With HSE06, we obtain for a Cd-for-Zn substitution (CdZn) in ZnCaF₅ (C2/c) (1 in every 4 substituted) a density of electronic states g(E) within roughly 0.4 eV on either side of the Fermi level of 0.353 states/eV per atom.
With HISS, we obtain for AlRu₆Zr₅ (C2/m) a density of electronic states g(E) within roughly 0.4 eV on either side of the Fermi level of 0.184 states/eV per atom.
With HSE06, we obtain for the (110) surface of Co3Cu (P4/mmm) (5.2 Å film) a theoretical energy gap of 0.00 eV.
Calculations on the (112̄0) facet of Cu₅Ni (P3̄m1) (d_slab = 7.5 Å) with PBEsol yield a γ_surf of 2.10 J/m2.
Calculations on Ni₂RhSc₄ (R3̄m) with r2SCAN yield a density of electronic states g(E) within roughly 0.4 eV on either side of the Fermi level of 0.583 states/eV per atom.
With HISS, we obtain for a neutral Si vacancy (VSi) (site 3 of 10) in GeSi₁₃C₂ (Cm) (32-atom supercell) a density of electronic states g(E) within roughly 0.4 eV on either side of the Fermi level of 0.079 states/eV per atom.
Calculations on Zr₂SSeTe₂ (Pm) with LDA (remark: doubtful: it includes the strain energy of another functional's geometry) yield an enthalpy of formation of -1.24 eV/atom.
Calculations on the (001) facet of AuO (C2/c) (d_slab = 7.7 Å) with PBEsol yield a γ_surf of 1.11 J/m2.
With BLYP, we obtain for the (010) facet of SnBaO₃ (C2/c) (d_slab = 10.4 Å) an electron affinity of 1.91 eV. Experiment gives SnBaO3 (Pm-3m) an electron affinity of 3.91 eV.
With vdW-DF, we obtain for ScBa₃O (Pm3̄m) a theoretical energy gap of 0.00 eV.
Calculations on Pd₆TiZr (P6₃/mmc) with HSE06 yield a theoretical energy gap of 0.00 eV.
With LDA, we obtain for the (110) facet of ZnFe (P4/mmm) (d_slab = 7.1 Å) (remark: doubtful: it includes the strain energy of another functional's geometry) a γ_surf of 2.08 J/m2.
With HSE06, we obtain for a P-for-O substitution (PO) (site 1 of 9) in ScLuLa₄O₉ (Cm) (1 in every 18 substituted) an energy of substitution of 5.16 eV.
With r²SCAN+D3(BJ), we obtain for the (112̄0) facet of SnCuAuAg (P3m1) (d_slab = 8.4 Å) a theoretical energy gap of 0.00 eV.
Calculations on a Sn-for-Mg substitution (SnMg) in CuMgCa (P2₁/c) (1 in every 8 substituted) with r2SCAN yield a density of electronic states g(E) within roughly 0.4 eV on either side of the Fermi level of 0.504 states/eV per atom.
Calculations on InCdAg₃Au₄ (Cm) with OFR2 yield a volume per atom of 17.7 A^3/atom.